{"formula": "KHSe", "sg": "No. 40", "xc": "MGGAC", "electron band mass [m_e]": 0.50}
{"formula": "YIn2ScO6", "sg": "No. 1", "xc": "DFT-PBEsol", "electron band mass [m_e]": 0.35}
{"formula": "ordered Rb0.5Cs0.5ScSe2", "sg": "No. 187", "xc": "rSCAN", "electron band mass [m_e]": 0.64}
{"formula": "Tl2ZnSiTe4", "sg": "I-42m", "xc": "DFT-r2SCAN", "electron band mass [m_e]": 0.46}
{"formula": "AgRhGeS4", "sg": "Imma", "xc": "TASK", "remark": "doubtful", "electron band mass [m_e]": 0.50}
{"formula": "CsGeO6I", "sg": "No. 149", "xc": "PBEsol+D3", "electron band mass [m_e]": 0.64}
{"formula": "LiScSeTe", "sg": "No. 156", "xc": "DFT-PBEsol", "electron band mass [m_e]": 0.92}
{"formula": "Mg2HgZn3Se6", "sg": "No. 156", "xc": "DFT-r2SCAN", "electron band mass [m_e]": 0.13}
{"formula": "ordered Rb0.5K0.5ZnSb", "sg": "No. 164", "xc": "DFT-PBEsol", "electron band mass [m_e]": 0.05}
{"formula": "Ba6Se3Te2S", "sg": "C2/m", "xc": "AM05", "remark": "doubtful", "electron band mass [m_e]": 0.42}
{"formula": "LiYTe2", "sg": "R3m", "xc": "HSE06+D3(BJ)", "remark": "doubtful", "electron band mass [m_e]": 2.42}
{"formula": "Sr2CaSbBr3", "sg": "No. 123", "xc": "DFT-PBEsol", "electron band mass [m_e]": 0.38}